DFT results

* Zr2SiGe (#26), 1 + 1 superlattice: DFT (r2SCAN) density ρ 6.459 g/cm^3, average nearest-neighbor distance ⟨d_NN⟩ 2.644 Å, lattice parameter a 3.847 Å, lattice parameter b 5.362 Å, cell length c 7.058 Å, average nearest-neighbor distance around Si (CN = 9) 2.752 Å
* Al4ScLa (#216), 1 + 1 superlattice: DFT (r2SCAN) density ρ 3.968 g/cm^3, average nearest-neighbor distance ⟨d_NN⟩ 2.941 Å, lattice parameter a 7.875 Å, average nearest-neighbor distance around La (CN = 16) 3.302 Å, average nearest-neighbor distance around Sc (CN = 16) 3.301 Å
* Cu6SrBaSi2 (#115), 1 + 1 superlattice: DFT (r2SCAN) density ρ 5.995 g/cm^3, average nearest-neighbor distance ⟨d_NN⟩ 2.559 Å, lattice parameter a 6.138 Å, cell length c 4.870 Å, average nearest-neighbor distance around Ba (CN = 16) 3.387 Å, average nearest-neighbor distance around Sr (CN = 16) 3.194 Å
* GaPd2CaSr (#5), 1 + 1 superlattice: DFT (r2SCAN) density ρ 5.926 g/cm^3, average nearest-neighbor distance ⟨d_NN⟩ 2.749 Å, lattice parameter a 10.13 Å, lattice parameter b 5.798 Å, cell length c 9.305 Å, lattice parameter β (conventional cell) 122.7 °
* Ag3Cu3Ba4 (#11), 2 + 2 superlattice: DFT (r2SCAN) density ρ 5.643 g/cm^3, average nearest-neighbor distance ⟨d_NN⟩ 3.054 Å, lattice parameter a 9.925 Å, lattice parameter b 4.662 Å, cell length c 13.58 Å, lattice parameter β (conventional cell) 94.88 °
* Co2ZrLaSiGe (#13), 2 + 2 superlattice: DFT (r2SCAN) density ρ 6.931 g/cm^3, average nearest-neighbor distance ⟨d_NN⟩ 2.546 Å, lattice parameter a 7.193 Å, lattice parameter b 8.324 Å, cell length c 7.183 Å, lattice parameter β (conventional cell) 90.39 °
* ZnMg3Se2S2 (#6), 2 + 2 superlattice: hybrid DFT (HSE06) density ρ 3.167 g/cm^3, average nearest-neighbor distance ⟨d_NN⟩ 2.431 Å, lattice parameter a 5.728 Å, lattice parameter b 8.114 Å, cell length c 8.130 Å, lattice parameter β (conventional cell) 90.01 °
* GaAlTiCd (#47), 1 + 1 superlattice: DFT (r2SCAN) density ρ 6.398 g/cm^3, average nearest-neighbor distance ⟨d_NN⟩ 2.847 Å, lattice parameter a 3.973 Å, lattice parameter b 4.080 Å, cell length c 4.115 Å, average nearest-neighbor distance around Ga (CN = 12) 2.868 Å
* Si2SnGe (#115), 2 + 2 superlattice: DFT (r2SCAN) density ρ 4.254 g/cm^3, average nearest-neighbor distance ⟨d_NN⟩ 2.488 Å, lattice parameter a 4.086 Å, cell length c 11.58 Å, average nearest-neighbor distance around Ge (CN = 4) 2.444 Å, average nearest-neighbor distance around Sn (CN = 4) 2.566 Å
* AlGaB2N3Sb (R3m), 2 + 2 superlattice: r2SCAN+rVV10 density ρ 5.104 g/cm^3, average nearest-neighbor distance ⟨d_NN⟩ 1.789 Å, lattice parameter a 2.851 Å, cell length c 78.20 Å, avg. NN distance (Ga) 1.928 Å, avg. NN distance (Al) 1.855 Å
* AuCuPt2Ba4 (#160), 1 + 1 superlattice: DFT (r2SCAN) density ρ 6.391 g/cm^3, average nearest-neighbor distance ⟨d_NN⟩ 3.002 Å, lattice parameter a 4.643 Å, cell length c 50.11 Å, average nearest-neighbor distance around Cu (CN = 3) 2.680 Å, average nearest-neighbor distance around Au (CN = 3) 2.681 Å
* tetragonal TaYO4 (#88): DFT (r2SCAN) density ρ 7.472 g/cm^3, average nearest-neighbor distance ⟨d_NN⟩ 1.959 Å, lattice parameter a 5.203 Å, cell length c 10.96 Å, average nearest-neighbor distance around Ta (CN = 4) 1.883 Å; vs experiment: TaYO4 (phase not stated): density = 7.5 g/cm³ (Nb-activated phosphor)
* Mo2NbZrSiGe (#6), 1 + 1 superlattice: DFT (r2SCAN) density ρ 8.012 g/cm^3, average nearest-neighbor distance ⟨d_NN⟩ 2.586 Å, lattice parameter a 6.902 Å, lattice parameter b 3.482 Å, cell length c 8.222 Å, lattice parameter β (conventional cell) 90.01 °
* Co3Pt (P4/mmm): DFT (PBEsol) density ρ 13.15 g/cm^3, average nearest-neighbor distance ⟨d_NN⟩ 2.475 Å, lattice parameter a 2.602 Å, cell length c 6.935 Å, average nearest-neighbor distance around Pt (CN = 12) 2.619 Å
* Au3RbKCsAs2 (#166), 2 + 2 superlattice: hybrid DFT (HSE06) density ρ 6.694 g/cm^3, average nearest-neighbor distance ⟨d_NN⟩ 2.915 Å, lattice parameter a 6.425 Å, cell length c 41.56 Å, average nearest-neighbor distance around Rb (CN = 14) 3.751 Å, average nearest-neighbor distance around K (CN = 14) 3.745 Å
* Ga2Zr6CN (#12), 1 + 1 superlattice: DFT (r2SCAN) density ρ 6.768 g/cm^3, average nearest-neighbor distance ⟨d_NN⟩ 2.400 Å, lattice parameter a 11.46 Å, lattice parameter b 3.410 Å, cell length c 8.946 Å, lattice parameter β (conventional cell) 90.31 °
* LaGaTeSe (Pm), 4 + 4 superlattice: DFT (r2SCAN) density ρ 6.265 g/cm^3, average nearest-neighbor distance ⟨d_NN⟩ 2.820 Å, lattice parameter a 8.107 Å, lattice parameter b 4.447 Å, cell length c 12.21 Å, lattice parameter β (conventional cell) 90.17 °
* InBiO3 (#194): DFT (r2SCAN) density ρ 8.080 g/cm^3, average nearest-neighbor distance ⟨d_NN⟩ 2.178 Å, lattice parameter a 3.714 Å, cell length c 12.79 Å, average nearest-neighbor distance around Bi (CN = 6) 2.403 Å
* ZnMgC (#216), 1 + 1 superlattice: DFT (PBEsol) density ρ 4.694 g/cm^3, average nearest-neighbor distance ⟨d_NN⟩ 2.269 Å, lattice parameter a 5.240 Å, average nearest-neighbor distance around Mg (CN = 4) 2.269 Å, average nearest-neighbor distance around Zn (CN = 4) 2.269 Å
* LiHg2InSe2S2 (P-4), 2 + 2 superlattice: DFT (r2SCAN) density ρ 5.951 g/cm^3, average nearest-neighbor distance ⟨d_NN⟩ 2.509 Å, lattice parameter a 5.914 Å, cell length c 11.89 Å, average nearest-neighbor distance around Se (CN = 4) 2.612 Å, average nearest-neighbor distance around S (CN = 4) 2.523 Å
* AuNiHfSi2 (#119): DFT (r2SCAN) density ρ 10.81 g/cm^3, average nearest-neighbor distance ⟨d_NN⟩ 2.448 Å, lattice parameter a 3.818 Å, cell length c 10.33 Å, average nearest-neighbor distance around Hf (CN = 16) 3.069 Å
* RbGaS2 (Ama2): hybrid DFT (HSE06) density ρ 2.762 g/cm^3, average nearest-neighbor distance ⟨d_NN⟩ 2.550 Å, lattice parameter a 5.964 Å, lattice parameter b 12.44 Å, cell length c 7.106 Å, average nearest-neighbor distance around Ga (CN = 4) 2.285 Å
* HgIn4SeS2 (#10): DFT (r2SCAN) density ρ 6.842 g/cm^3, average nearest-neighbor distance ⟨d_NN⟩ 2.858 Å, lattice parameter a 6.996 Å, lattice parameter b 4.011 Å, cell length c 7.338 Å, lattice parameter β (conventional cell) 108.9 °
* Ir4SiGe (#26), 1 + 1 superlattice: DFT (r2SCAN) density ρ 17.28 g/cm^3, average nearest-neighbor distance ⟨d_NN⟩ 2.458 Å, lattice parameter a 4.028 Å, lattice parameter b 7.752 Å, cell length c 5.352 Å, average nearest-neighbor distance around Si (CN = 7) 2.481 Å